Computed values

According to WC, TiMoSi3C5 (P3m1) has a calculated band gap of 0.00 eV.

At the HSE level, AsCuNa2S4 (I-42m) (fixed Na2CuSbS4 cell) shows a calculated smallest direct gap of 2.056 eV.